Simulation summary

crystal  space group  system  functional  remark  result
AgPO₃  No. 160  -  rev-vdW-DF2  doubtful  c-axis length 7.799 Å
ZrTiSiGe  Pmmm  +3% uniaxial strain along [001]  DFT (PBE)  -  electronic DOS in a window of about ±0.2 eV centered on the Fermi energy 0.514 states/eV per atom; mean Fermi velocity ⟨vF⟩ 3.519 10⁵ m/s; E_strain 3.289 meV atom⁻¹; axial stress under uniaxial loading (tensile positive) 2.066 GPa